Calculated properties

r2SCAN with half a core hole predicts that the mean spectrum of 8 random O atoms in amorphous InGaZnO_x (In/Ga/Zn molar ratio 4/2/3) (non-defective cell, melt-quench realization 3, spectrum broadened by 1 eV, photon energies calibrated using the experimental ZnO peak) (remark: not checked against measurements; a learned potential made the glass) has an O K-edge absorption cross section at the 1st of 2 peaks of 0.93 Mb and a peak absorption cross section at the oxygen K edge (2nd peak out of 2) of 1.00 Mb. r2SCAN with a full core hole gives an O atom (neighbours Zn at 1.86 Å (which has 3 O), In at 2.03 Å (4 O), In at 2.19 Å (6 O); 2.82 Å from the defect) at an O vacancy (charge +2; the missing O was bonded to 2 In and 1 Ga; nearest metals In at 2.4 Å, In at 2.5 Å, Ga at 2.9 Å, Ga at 3.0 Å and Zn at 3.1 Å) in low-density amorphous InGaZnO4 (5.53 g/cm³) (broadening of 1 eV, energy axis shifted so the ZnO peak matches experiment) (remark: not checked against measurements; a learned potential made the glass) an O K-edge absorption cross section at the 1st of 3 peaks of 0.41 Mb, a peak absorption cross section at the oxygen K edge (2nd peak out of 3) of 0.91 Mb and a photoabsorption cross-section σ at the 3rd of 3 O K-edge peaks of 0.43 Mb. LAK with a full core hole on r2SCAN geometries predicts that an O atom (neighbours Ga at 1.88 Å (which has 4 O), Ga at 1.93 Å (5 O), Ga at 1.98 Å (5 O)) in amorphous In-Ga oxide (In:Ga = 1:1) (defect-free, quenched sample 2, 1 eV broadening, energy scale calibrated to ZnO's measured peak) (remark: not checked against measurements; a learned potential made the glass) has an O K-edge absorption cross section at the 1st of 3 peaks of 1.19 Mb, a peak absorption cross section at the oxygen K edge (2nd peak out of 3) of 1.00 Mb and a photoabsorption cross-section σ at the 3rd of 3 O K-edge peaks of 0.46 Mb. LAK with a full core hole on r2SCAN geometries gives an O atom (neighbours Zn at 1.93 Å (which has 4 O), Zn at 1.96 Å (4 O), Zn at 2.00 Å (4 O), In at 2.26 Å (6 O)) in indium zinc oxide (amorphous, 1 In per 3 Zn) (non-defective cell, melt-quench realization 3, spectrum broadened by 1 eV, photon energies calibrated using the experimental ZnO peak) (remark: not checked against measurements; a learned potential made the glass) an O K-edge absorption cross section at the 1st of 3 peaks of 1.19 Mb, a peak absorption cross section at the oxygen K edge (2nd peak out of 3) of 0.77 Mb and a photoabsorption cross-section σ at the 3rd of 3 O K-edge peaks of 0.63 Mb. r2SCAN with half a core hole gives an O atom (of a hydroxyl; neighbours Zn at 1.96 Å (which has 4 O), In at 2.20 Å (6 O), In at 2.63 Å (6 O); H at 0.997 Å; 1.0 Å from the defect) at interstitial H (charge +1; as a hydroxyl; nearest metals Zn at 2.4 Å, In at 2.5 Å, In at 2.8 Å, In at 3.0 Å and In at 3.1 Å) in amorphous InGaZnO_x (In/Ga/Zn molar ratio 5/1/3) (broadening of 1 eV, energy axis shifted so the ZnO peak matches experiment) (remark: not checked against measurements; a learned potential made the glass) a cross-section at the top of the only O K-edge NEXAFS peak of 1.49 Mb. r2SCAN with half a core hole gives an O atom (neighbours In at 2.05 Å (which has 5 O), In at 2.11 Å (6 O), Zn at 2.16 Å (5 O), In at 2.19 Å (6 O)) in amorphous InGaZnO_x (In/Ga/Zn molar ratio 4/1/1) (non-defective cell, melt-quench realization 3, spectrum broadened by 1 eV, photon energies calibrated using the experimental ZnO peak) (remark: not checked against measurements; a learned potential made the glass) an O K-edge absorption cross section at the 1st of 3 peaks of 0.99 Mb, a peak absorption cross section at the oxygen K edge (2nd peak out of 3) of 0.83 Mb and a photoabsorption cross-section σ at the 3rd of 3 O K-edge peaks of 0.49 Mb. r2SCAN with a full core hole gives an O atom (neighbours Ga at 1.84 Å (which has 4 O), Zn at 1.92 Å (4 O), In at 2.17 Å (6 O), In at 2.59 Å (5 O); 2.63 Å from the defect) at an O vacancy (charge 0; the missing O was bonded to 2 In and 1 Ga; nearest metals In at 1.6 Å, In at 1.8 Å, In at 2.7 Å, Ga at 2.8 Å and Ga at 3.4 Å) in amorphous InGaZnO_x (In/Ga/Zn molar ratio 2/1/1) (broadening of 1 eV, energy axis shifted so the ZnO peak matches experiment) (remark: not checked against measurements; a learned potential made the glass) an O K-edge absorption cross section at the 1st of 3 peaks of 0.99 Mb, a peak absorption cross section at the oxygen K edge (2nd peak out of 3) of 1.05 Mb and a photoabsorption cross-section σ at the 3rd of 3 O K-edge peaks of 0.50 Mb. r2SCAN with half a core hole predicts that an O atom (neighbours Ga at 1.91 Å (which has 5 O), Zn at 2.08 Å (4 O), Zn at 2.09 Å (4 O), In at 2.21 Å (6 O); 2.25 Å from the defect) at an O vacancy (charge +2; the missing O was bonded to 1 In, 1 Ga and 2 Zn; nearest metals Zn at 1.7 Å, In at 2.3 Å, Ga at 2.5 Å, Zn at 3.1 Å and Zn at 3.3 Å) in amorphous In-Ga-Zn oxide (In:Ga:Zn = 1:1:2) (1 eV broadening, energy scale calibrated to ZnO's measured peak) (remark: not checked against measurements; a learned potential made the glass; includes a lasting rearrangement of the glass) has an O K-edge absorption cross section at the 1st of 3 peaks of 0.88 Mb, a peak absorption cross section at the oxygen K edge (2nd peak out of 3) of 1.31 Mb and a photoabsorption cross-section σ at the 3rd of 3 O K-edge peaks of 0.50 Mb. LAK with a full core hole on r2SCAN geometries predicts that an O atom (neighbours Ga at 1.84 Å (which has 4 O), In at 2.09 Å (5 O), In at 2.16 Å (6 O)) in amorphous In-Ga-Zn oxide (In:Ga:Zn = 1:3:2) (defect-free, quenched sample 3, 1 eV broadening, energy scale calibrated to ZnO's measured peak) (remark: not checked against measurements; a learned potential made the glass) has an O K-edge absorption cross section at the 1st of 6 peaks of 0.79 Mb, a peak absorption cross section at the oxygen K edge (2nd peak out of 6) of 0.78 Mb, a photoabsorption cross-section σ at the 3rd of 6 O K-edge peaks of 0.77 Mb, an absolute height of the 4th of 6 oxygen K-edge XAS peaks of 0.80 Mb, an absolute height of the 5th of 6 oxygen K-edge XAS peaks of 0.48 Mb and an absolute height of the 6th of 6 oxygen K-edge XAS peaks of 0.38 Mb. r2SCAN with half a core hole gives an O atom (neighbours In at 2.10 Å (which has 5 O), In at 2.21 Å (6 O), In at 2.21 Å (6 O); 2.48 Å from the defect) at an O vacancy (charge +2; the missing O was bonded to 3 In; nearest metals In at 2.5 Å, In at 2.7 Å, In at 2.8 Å, In at 2.9 Å and In at 3.6 Å) in amorphous-phase In2O3 (broadening of 1 eV, energy axis shifted so the ZnO peak matches experiment) (remark: not checked against measurements; a learned potential made the glass) an O K-edge absorption cross section at the 1st of 3 peaks of 1.03 Mb, a peak absorption cross section at the oxygen K edge (2nd peak out of 3) of 0.97 Mb and a photoabsorption cross-section σ at the 3rd of 3 O K-edge peaks of 0.49 Mb. r2SCAN with half a core hole predicts that an O atom (neighbours In at 2.07 Å (which has 6 O), In at 2.23 Å (6 O), In at 2.34 Å (6 O), In at 2.60 Å (6 O)) in indium gallium oxide (amorphous, 3 In per 1 Ga) (non-defective cell, melt-quench realization 2, spectrum broadened by 1 eV, photon energies calibrated using the experimental ZnO peak) (remark: not checked against measurements; a learned potential made the glass) has an O K-edge absorption cross section at the 1st of 2 peaks of 1.14 Mb and a peak absorption cross section at the oxygen K edge (2nd peak out of 2) of 1.00 Mb. LAK with a full core hole on r2SCAN geometries predicts that an O atom (neighbours In at 2.15 Å (which has 6 O), In at 2.19 Å (6 O), In at 2.36 Å (6 O), Zn at 2.39 Å (5 O)) in amorphous InGaZnO_x (In/Ga/Zn molar ratio 1/1/4) (non-defective cell, melt-quench realization 4, spectrum broadened by 1 eV, photon energies calibrated using the experimental ZnO peak) (remark: not checked against measurements; a learned potential made the glass) has a cross-section at the top of the only O K-edge NEXAFS peak of 1.30 Mb.